First-principles data

* underdense amorphous InGaZnO4 of density 4.75 g/cm³, In atom (bonded to 5 O; 3.41 Å from the defect) at an O vacancy with one H 4.1 Å away (charge +1; as H on metal; the missing O was bonded to 2 Ga and 1 Zn; the metals nearest to the vacant site are Zn at 2.0 Å, Ga at 2.5 Å, Ga at 3.3 Å, In at 3.6 Å and In at 3.7 Å): DFT-r2SCAN (remark: not checked against measurements; a learned potential made the glass; includes a lasting rearrangement of the glass; without the cell's charged background, about 0.2 eV higher per unit of positive charge; with the core hole its sign may differ) initial-state ΔBE(In 1s) vs. the In mean in the defect-free film -0.29 eV, initial-state In 1s core-level shift (CLS) from the same atom's binding energy in the pristine structure -0.20 eV
* (10-10) slab in vacuum with 6 cation layers cleaved from bulk wurtzite ZnO (space group P6_3mc), 2×1 cell, bare, doped with 1 Be for Zn per 34 Å² cell, dopants in the outermost cation layer: one-shot HSE06 on r2SCAN+rVV10 orbitals and geometries (remark: the same calculation in r2SCAN+rVV10 missed its lab check) E(Be at site) − E(Be at mid-film), negative if favorable -0.404 eV per Be
* the reaction CF3* → CF2* + F* on Ir(100): harmonic transition-state theory on optB88-vdW//rev-vdW-DF2 (remark: the same calculation in rev-vdW-DF2 missed its lab check on barriers) log10 of the forward rate constant in s⁻¹ at 200 °C 10.0, log10 of the forward rate constant in s⁻¹ at 300 °C 10.4, log10 of the forward rate constant in s⁻¹ at 400 °C 10.8, log10 kb (s⁻¹ per site, unit coverages) at 300 °C 7.1
* V_O near the Al2O3/GaN(0001) interface, 4.8 Å into the amorphous Al2O3 from interface 1, the Ga face, (0001), of GaN against Al2O3: DFT-HSE06 (remark: one site in one model; a metastable level; a lower state of another sort isn't counted; a lower structure may be missing; this method missed its lab check) +2/+1 trap level above the GaN valence band edge 2.52 eV
* freestanding (101)-oriented nonpolar Pbcn ZrO2 thin film with a thickness of 5 cation layers, indexed on a 5.0 × 5.6 × 5.2 Å cell, bare: r2SCAN+rVV10 (remark: not checked against measurements; the Pbcn crystal isn't quite a minimum; it may have no barrier to the lower form; only metastable) magnitude of the in-plane cation–anion polar displacement at the film center 0.128 Å, unsigned cation–anion polar displacement along the film normal at mid-thickness 0.001 Å
* wurtzite AlN [P63mc], scandium dopant on an aluminum site next to an interstitial hydrogen atom, charge 0, spin 1/2, about Cs symmetry, nucleus: Sc with 1 H at 2.03 Å and 4 N at 2.05 to 2.11 Å, part of the defect, 2.03 Å from the atom with the most spin: r2SCAN on HSE06 geometries (remark: transition-metal guests' couplings missed their lab check; this charge is never the stable one) a_iso(⁴⁵Sc) -8.50 MHz, axial anisotropic part b of the scandium-45 hyperfine tensor (A∥ = a + 2b) 12.5 MHz
* HfZrO4 [Pc], Sc on Hf's site next to Ti on Hf's site, polar orthorhombic phase, Hf and Zr in alternate (001) planes, charge 0, spin 1/2, about C1 symmetry, nucleus: Zr with 7 O at 2.02 to 2.29 Å, 2.28 Å from the atom with the most spin: DD-PBE0 on HSE06 geometries (remark: hardly checked against measurements for such a metal; a lower, rearranged state exists; the isotropic part is numerically unsure by about 3 MHz; the isotropic part lacks core polarization) isotropic ⁹¹Zr HFCC 7.07 MHz
* hexagonal GaN, magnesium dopant on a gallium site next to a manganese dopant on a gallium site, charge -1, Cs symmetry, local vibrational mode: the 4th highest of 4, in a phonon gap: DFT-r2SCAN proportion of the vibrational mode's kinetic energy localised on the magnesium of the defect 0.32, modal KE fraction (nearby Ga, higher value of 2) 0.09, normalised kinetic energy distribution (KED) weight of the Ga atom contributing less to the mode out of 2 nearby 0.08, mode KE fraction on one nearby Mn 0.08, fraction of the mode's kinetic energy on one N atom 2.08 Å from the defect Mg atom 0.04, vibration angle of the defect's Mg atom with respect to the c-axis 56 °
* clean (0001) surface of titanium, surface Ti atom (bonded to 9 Ti, and to C of the adsorbate; level with the adsorbate-free surface's top heavy atom) beside reacted SiMe3(NMe2) (split into C5H14NSi (on Ti) and H (on Ti)), coverage 0.84 per nm²: r2SCAN+rVV10 (remark: other products may be lower) d_min(Ti–Ti) 2.77 Å, maximum bond distance r_max(Ti–Ti) 2.97 Å, Ti–C bond length to the adsorbate 2.43 Å
* a-InGaZnO (In:Ga:Zn = 1:3:2), Zn atom (with a share of the trapped electrons; neighbours O at 2.03, 2.10 and 2.16 Å; nearest metal Ga at 2.45 Å; 1.16 Å from the defect) at an O vacancy (charge 0; the missing O was bonded to 1 Ga and 3 Zn; nearest metals Zn at 1.2 Å, Ga at 1.4 Å, Zn at 3.0 Å, Zn at 3.2 Å and Ga at 3.2 Å): DFT-r2SCAN (remark: not checked against measurements; a learned potential made the glass; includes a lasting rearrangement of the glass; with the core hole its sign may differ) initial-state ΔBE(Zn 1s) vs. the Zn mean in the defect-free film 0.93 eV, initial-state Zn 1s core-level shift (CLS) from the same atom's binding energy in the pristine structure 0.27 eV
* amorphous HfSiO4, reaction Si-O + NH3 → Si-NH2 + H-O of one molecule with one Si-O bond, lowest found in a search over such bonds: PBE0-D3(BJ) on r2SCAN+rVV10 geometries (remark: the same calculation in r2SCAN+rVV10 missed its lab check on reaction energies; a learned potential made the glass; the search is unsure in glasses with a metal) reaction energy relative to the gas-phase molecule and the pristine glass (negative = exothermic) -0.59 eV
* zircon-type ZrSiO4, oxygen monovacancy next to a silicon monovacancy, charge -1, spin 1/2, about C1 symmetry, nucleus: Zr with 8 O at 1.92 to 2.38 Å, 4.51 Å from the atom with the most spin: PBEsol on HSE06 geometries (remark: this charge is never the stable one; the isotropic part is numerically unsure by about 3 MHz; the isotropic part lacks core polarization) isotropic ⁹¹Zr HFCC -9.89 MHz
* α-cristobalite SiO2(101) slab bearing 4.9 single silanols (≡Si-OH) per square nanometer of surface, loss peak (mostly the O-H stretch of OH bonded to Si) in the infrared difference spectrum (after less before, reacting groups only, field normal to the surface, 20 cm-1 line width) of the step O-SiMe3* + SiH2(NEt2)2 → O-SiH2(NEt2)* + SiMe3(NEt2) (earlier: SiMe3(NMe2) binds at O-H and loses NMe2 as HNMe2), 1.6 nm² cell: r2SCAN+rVV10 (remark: not checked against measurements; the product may have lower forms) equivalent single-line IR intensity of the bleach (peak-height basis, per cell) 29 km/mol
* HCl/Cu2O(111) (7.3 molecules nm⁻² adsorbed on the clean surface), 1.24 nm² cell: r2SCAN+rVV10 (remark: a rebuilt layer, which a real surface needn't reach) mean Bader charge before the modification, lifted surface O bonded to 3 H of the added atoms -1.08 e, post-modification mean Bader charge, lifted surface O bonded to 3 added H -1.21 e
* amorphous In-Ga oxide (In:Ga = 3:1), O atom (bonded to 4 In; 3.58 Å from the defect) at an O vacancy (charge +2; the missing O was bonded to 2 In and 1 Ga; nearest metals In at 2.3 Å, Ga at 2.3 Å, In at 2.4 Å, Ga at 3.2 Å and In at 3.4 Å): LAK on r2SCAN geometries (remark: such values missed their lab check; a learned potential made the glass; includes a lasting rearrangement of the glass; the sign means little, as η is near 1) electric quadrupole coupling constant C_Q of the O-17 nucleus -1.84 MHz
* single nitrogen vacancy near the interface of fully strained Al0.5Ga0.5N on (0001)-oriented GaN, 6.1 Å into the GaN from interface 2, the N face, (000-1), of GaN against Al0.5Ga0.5N, at a site bonded to 4 Ga: DFT-HSE06 (remark: one site in one model; this method missed its lab check) one third of the trace of the 69Ga hyperfine tensor A, atom with the most spin, charge state 0 799.1 MHz